DFT results

hexagonal 4H-SiC with Al at a doping level of 10^20.25 cm⁻³ (growth conditions: 1750 °C, anion share 0.8)
functional: VASP (PBEsol with hybrid band edges)
log10 of the holes per cm³: 17.48
acceptor level: 0.354 eV
log10 of the compensating charge per cm³: 18.61
supersaturation: 0.358 eV

WS₂ grown in a hydrogen ambient (10^−3 bar, 850 °C, anion share 0.6) with Ta at a doping level of 10^20.5 cm⁻³ and given a post-growth anneal at 775 °C
functional: our DFT code (r2SCAN)
remark: hydrogen from H2 or its compound with the anion, whichever gives it the lower chemical potential
log10 of the holes per cm³: 20.50
log10 of the solubility per cm³: 20.65
supersaturation: -0.0970 eV

GaP incorporating 40% AlP and 10^18.3 beryllium atoms per cm³, grown at 1000 °C with anion share 0.5 under a hydrogen pressure of 10^−1 bar and subsequently heat-treated at 550 °C
functional: VASP (PBEsol with hybrid band edges)
log10 of the holes per cm³: 18.09
log10 of the compensating charge per cm³: 16.45
supersaturation: -0.448 eV

GaAs with an AlAs content of 40% and magnesium doping of 10^18.3 cm⁻³, for a growth temperature of 850 °C and an anion share of 0.7
functional: VASP (PBEsol with hybrid band edges)
log10 of the holes per cm³: 18.17
acceptor level: 0.0353 eV
log10 of the compensating charge per cm³: 16.08
supersaturation: -0.143 eV

crystal of MoS₂ grown at anion share 0.95 and a temperature of 1100 °C, with niobium doping of 10^19.8 per cm³
functional: our DFT code (r2SCAN)
log10 of the holes per cm³: 19.80
acceptor level: 0.0980 eV
log10 of the solubility per cm³: 20.81
supersaturation: -0.640 eV

boron-doped silicon grown at 1200 °C with a dopant concentration of 10^20 cm⁻³
functional: HSE (25% exact exchange in Si, 33% in Ge) defect energies with mass action
log10 of the holes per cm³: 20.00
log10 of the solubility per cm³: 19.68
supersaturation: 0.175 eV

Cu₂O grown in a hydrogen ambient (10^0 bar, 840 °C, anion share 1) with Ca at a doping level of 10^15 cm⁻³ and given a post-growth anneal at 700 °C
functional: VASP (PBEsol)
remark: hydrogen from H2 or its compound with the anion, whichever gives it the lower chemical potential
log10 of the holes per cm³: 20.58

crystal of SnS grown at anion share 1 and a temperature of 290 °C, with sodium doping of 10^18.6 per cm³
functional: HSE (33% exact exchange) defect energies in mass action
log10 of the holes per cm³: 18.61
supersaturation: -0.0820 eV

crystal of WSe₂ grown at anion share 0.65 and a temperature of 1100 °C, with niobium doping of 10^20.6 per cm³
functional: HSE06 defect energies with mass action
log10 of the holes per cm³: 20.60
supersaturation: -0.291 eV

CdTe grown at 625 °C and anion share 0.8 with P and Cl doping concentrations of 10^18.3 and 10^17 cm⁻³
functional: our DFT code (r2SCAN)
log10 of the holes per cm³: 18.12
acceptor level: 0.0498 eV
supersaturation: 0.155 eV

crystal of AlSb grown at anion share 0.3 and a temperature of 400 °C, with zinc doping of 10^17.55 per cm³
functional: VASP (PBEsol with hybrid band edges)
log10 of the holes per cm³: 17.48
acceptor level: 0.0335 eV
log10 of the compensating charge per cm³: 12.28
supersaturation: -0.235 eV

GaAs grown in a hydrogen ambient (10^−1 bar, 950 °C, anion share 0.4) with Be at a doping level of 10^17 cm⁻³ and given a post-growth anneal at 550 °C
functional: VASP (PBEsol with hybrid band edges)
log10 of the holes per cm³: 16.99
acceptor level: 0.0202 eV
supersaturation: -1.45 eV